{"formula": "ordered CsPbCl₁.₅Br₁.₅", "sg": "#8", "case": "(100) biaxial strain, ε = -1.6%", "xc": "PET-OMAD-S+D3(BJ) (machine-learned potential)", "energy relative to the unstrained cell [meV/atom]": 1.835, "mean in-plane stress, positive in tension [GPa]": -0.488}